## BiSbSeTe$_2$ [C2/m], two-dimensional crystal, number of layers: 1
r²SCAN+D4 results
remark: doubtful: it includes the strain energy of another functional's geometry
ΔH$_f$: -0.22 eV atom⁻¹

## ordered InGa$_{0.5}$Al$_{0.5}$S$_3$ [Cm]
PBEsol results
ΔH$_f$: -0.68 eV atom⁻¹

## Hf$_2$Ti$_2$AuZn [Cm]
r²SCAN results
remark: doubtful: it includes the strain energy of another functional's geometry
ΔH$_f$: -0.30 eV atom⁻¹

## In$_2$AlN$_2$As [Cm]
r²SCAN results
ΔH$_f$: -0.33 eV atom⁻¹